AgF2 (silver(II) fluoride) (I41/a, #88) | a study of an altermagnet's splitting in HSE06 (with r²SCAN's k-mesh correction) | HSE06 mean altermagnetic band splitting: 0.039 eV
NaCu2O2 (Pnma, #62) | a test of r²SCAN's magnetic order (no splitting calculated) | HSE06 mean altermagnetic band splitting: 0.000 eV
MnO2 (manganese dioxide) (P42/m, #84) | a study of an altermagnet's splitting in HSE06 (with r²SCAN+U's k-mesh correction) | HSE06 mean altermagnetic band splitting: 0.042 eV
TiBO3 (titanium borate) (C2/c, #15) | a test of r²SCAN+U's magnetic order (no splitting calculated) | HSE06 mean altermagnetic band splitting: 0.000 eV